Simulation summary

With LDA, we obtain for V$_4$WSn in Cmmm (remark: doubtful: it includes the strain energy of another functional's geometry) a ΔH$_{mix}$ relative to V$_5$Sn (Cmmm) and W$_5$Sn (Cmmm) of 74.20 meV/atom.